According to optB88-vdW, CoRh3Ca2 [R-3m] has a D(E) averaged from about 0.2 eV below to about 0.2 eV above EF of 1.081 states/eV per atom, a near-EF spin polarization of -36.08 % and a largest on-site spin moment of 1.302 Bohr magnetons.

According to MACE-MPA-0 (machine-learned potential), NbTaTe2 [P-62m] (remark: doubtful: it relaxed to a cell whose proportions differ from the given one's by over 8%) has a volume per atom of 21 A^3/atom.

At the LDA level, NiPt5Fe2 [I4/mmm] (-3.6% biaxial strain in the (001) plane) shows a D(E) averaged from about 0.2 eV below to about 0.2 eV above EF of 1.228 states/eV per atom, a near-EF spin polarization of -56.97 % and a largest on-site spin moment of 2.964 Bohr magnetons.

According to GAM, AgPd2SrBa [C2] has a volume per atom of 29 A^3/atom.

According to GFN1-xTB (tight binding), Zr2S [P6_3/mmc] (-1.5% uniaxial strain parallel to [0001]) has a lowest zone-center optical phonon frequency (negative if imaginary) of 41.72 cm⁻¹.

According to PBEsol, Ba4S3Te [Pmmm] has a volume per atom of 34 A^3/atom.

According to PET-OMat-S+D3(BJ) (machine-learned potential), Ga2ZnSeS3 [Cm] has a GH of 30.56 GPa, a Hill-averaged Young's modulus of 76.09 GPa, a highest phonon frequency at q = 0 for the cell used in the calculation of 348.5 cm⁻¹, an energy of mixing ΔE_mix (reference states: ZnGa2Se4 and ZnGa2S4, both in space group I-42m) of 4.068 meV per atom, a ν (Hill average) of 0.245 and a vL (polycrystal) of 4.612 km s⁻¹.

At the PBEsol level, CaPbF6 [R-3] (remark: doubtful: it relaxed to a cell whose proportions differ from the given one's by over 8%) shows a C13 of 7.39 GPa, a C33 of 28.91 GPa, a C44 of 17.97 GPa, a vL (polycrystal) of 2.313 km s⁻¹, a polycrystalline transverse sound velocity of 1.644 km s⁻¹ and a Debye temperature derived from elastic moduli of 200.5 K.